harmonic transition-state theory on optB88-vdW//rev-vdW-DF2 gives the surface reaction Ti(NH)F2_ads → Ti(NH)F_ads + F_ads on TiN(100), N/Ti termination (remark: the same calculation in rev-vdW-DF2 missed its lab check on barriers) a log10(k1/s⁻¹), forward step, T = 200 °C of -5.9, a log10(k1/s⁻¹), forward step, T = 300 °C of -2.6, a log10(k1/s⁻¹), forward step, T = 400 °C of -0.4 and a log₁₀(k_−1/s⁻¹), reverse step, per site with θ = 1 for each reacting adsorbate, T = 300 °C of 4.7.
LC-ωPBE-D3(BJ)/SMD//B3LYP-D4 predicts that the wet-etch step in which aqueous F⁻ breaks the Zr-O bond of the ZrO2 cluster model ZrF3-OZr(OH)3 (extra explicit H2O: 3, etchant: 1 mol/L, path: alternative to lowest found, mechanism: metal binds incoming group first) (remark: this method missed its lab check; the metal has fewer neighbors than in many solids, so may react far more easily than its film; the metal may hold too few waters; ωB97M-V's barriers on metals are below measured ones; forms with a further bridge, which can be much lower, were left out) has a ΔG‡(25 °C, largest rise from reactants or any earlier minimum) of 69.9 kJ mol⁻¹.
DD-RSH-CAM gives a hafnium atom occupying an aluminum lattice site (Hf_Al) in cubic AlSb [F-43m] (remark: spin-orbit coupling matters here, and is left out; less sure for a partly filled d or f shell; this method missed its lab check) a charge-state transition level (+1/0) referenced to the VBM of 1.09 eV, a charge-state transition level (+1/0) under the CBM of 0.71 eV, a charge-state transition level (0/-1) referenced to the VBM of 1.48 eV and a charge-state transition level (0/-1) under the CBM of 0.31 eV.
DFT (r2SCAN) predicts that a single interstitial Ru atom in a-Ta2O5 (q = +2, average of the lowest-energy sites of the cells) (remark: a learned potential made the glass) has an atoms-in-molecules (AIM) charge on Ru of 1.23 e and a total magnetic moment of 0 μ_B.
r2SCAN+rVV10 predicts that the reaction Zn(CH3)2(g) → ZnCH3* + CH3* (dissociative adsorption) at the two atoms of one dimer (bare As and bare As) on clean GaAs(001)-β2(2×4) (the dimer is a top one, 2.55 nm² cell) has a new Zn-As bond length in the product of 2.38 Å and a new C-As bond length in the product of 1.99 Å.
PBE0-D3(BJ)//ωB97X-D3(BJ) predicts that the pre-reaction complex of the gas-phase insertion SiH3CH3 + SiH2 → CH3SiH2SiH3 (singlet state) (remark: not checked against measurements) has a relative enthalpy at 298 K (vs. separated reactants) of -74.5 kJ mol⁻¹.
r2SCAN with semicore states predicts that an In atom (bonded to 5 O at 2.08 to 2.20 Å) in reduced-density amorphous InGaZnO4 (ρ = 5.24 g cm⁻³) (defect-free, melt-quenched sample 8) (remark: such values missed their lab check, which had only other elements; a learned potential made the glass) has a ¹¹⁵In NQCC (C_Q) of 175 MHz.
DD-PBE0 on HSE06 geometries gives a carbon–oxygen defect pair (C_Al–O_i) in α-Al2O3 (charge 0, spin 1/2, about C1 symmetry, nucleus: C with 3 O at 1.20 to 1.35 Å, part of the defect, 2.43 Å from the atom with the most spin) (remark: this charge is never the stable one) an isotropic HFCC for ¹³C of -4.46 MHz, an anisotropic ¹³C HFC A_aniso (A∥ = A_iso + 2A_aniso) of 6.23 MHz and a net spin within the atom's Voronoi cell of 0.049 electrons.